Simulation summary

| Crystal | Space group | Functional | Calculated band gap [eV] |
|---|---|---|---|
| orthorhombic Y2FeC | Immm | HSE06 | 0.0 |